Calculated properties

Task: estimate the HSE06 result for Ge5SSe2Te2 in P1 (Cm order with 40% unlike pairs) (remark: doubtful: it includes the strain energy of another functional's geometry).
Answer: E − E(Cm order, 0% unlike pairs) -7.566 meV per atom